DFT results

Compound; Case; Method; Remark; Result
a-HfO2 with an OH site density of 6.7 sites/nm²; "reaction [C4H12NSi]* + Ru(tmm)(CO)3 → [C4H12NSi]Ru(tmm)(CO)2* + CO (Ru(tmm)(CO)3 = tricarbonyl(trimethylenemethane)ruthenium) at a full inhibitor layer of bis(dimethylamino)dimethylsilane (bound by SiMe2(NMe2)2 + H* → SiC4H12N* + C2H7N; 1.7 per nm²), less one molecule per cell,, 1.19 nm² cell"; ωB97M-V//r²SCAN+rVV10; "not checked against measurements; an unconfirmed saddle; one patch of a glass that a learned potential made"; "apparent barrier (transition state vs. separated reactants) 1.47 eV; ΔE‡ (from the adsorbed state) 2.44 eV"
amorphous Si3N4 with surface densities of 4.3 NH2 and 4.3 NH per nm²; reaction HfI4 → HfI3* + I*, 1.16 nm² cell; optB88-vdW//r²SCAN+rVV10; "r2SCAN+rVV10 missed its lab check on barriers; its edge-sharing tetrahedra may be unusually reactive; one patch of a glass that a learned potential made; the saddle may be that of another motion; the slab has a lower form"; apparent barrier (transition state vs. separated reactants) -0.61 eV
bare (0001) face of ruthenium; "reaction Ti(NMe2)4 → C8H23N4Ti* + H* (by C-H scission; Ti(NMe2)4 = tetrakis(dimethylamido)titanium) at a full inhibitor layer of bis(dimethylamino)dimethylsilane (bound by SiMe2(NMe2)2 → SiC6H17N2* + ½ H2; 1.9 per nm²), less one molecule per cell,, 1.57 nm² cell"; optB88-vdW//r²SCAN+rVV10; not checked against measurements; "apparent barrier (transition state vs. separated reactants) -0.63 eV; ΔE‡ (from the adsorbed state) 0.70 eV; transition-state destabilization by the inhibitor (positive if raised), inhibited minus uninhibited surface at their respective best sites 1.90 eV; reaction energy from the separated reactants to the adsorbed products -1.41 eV"
a-SiO2 with an OH site density of 4.1 sites/nm²; "reaction O-H* + HfCp2Cl2 → O-Hf(C5H5)Cl2* + CpH (HfCp2Cl2 = dichlorobis(cyclopentadienyl)hafnium) at a full inhibitor layer of bis(dimethylamino)dimethylsilane (bound by SiMe2(NMe2)2 + H* → SiC4H12N* + C2H7N; 2.1 per nm²), less one molecule per cell,, 1.45 nm² cell"; r²SCAN+rVV10; "not checked against measurements; one patch of a glass that a learned potential made; the reference layer relaxed to a lower form; the slab has a lower form"; "apparent barrier (transition state vs. separated reactants) 0.65 eV; ΔE‡ (from the adsorbed state) 1.51 eV; transition-state destabilization by the inhibitor (positive if raised), inhibited minus uninhibited surface at their respective best sites 0.57 eV; reaction energy from the separated reactants to the adsorbed products -0.77 eV; ΔE_rxn (separated reactants → separated products) -0.34 eV"
a-Al2O3 with an OH site density of 7.2 sites/nm²; "reaction [CHO2]* + MoCl5 → Cl* + [CHO2]MoCl4* at a full inhibitor layer of HCOOH (bound by HCOOH + OH* → CHO2* + H2O; 4.5 per nm²), 1.11 nm² cell"; r²SCAN+rVV10; "not checked against measurements; an unconfirmed saddle; one patch of a glass that a learned potential made; the slab has a lower form"; "apparent barrier (transition state vs. separated reactants) -0.11 eV; ΔE‡ (from the adsorbed state) 1.25 eV"